First-principles data

[HSE] TaRh2(010) slab (Cmmm, orthorhombic), 6.0 Å thick film: computed band gap Eg = 0.0 eV
[r2SCAN+SOC] TaWAu (P4/nmm), (100) surface, 4.9 Å film: computed band gap Eg = 0.0 eV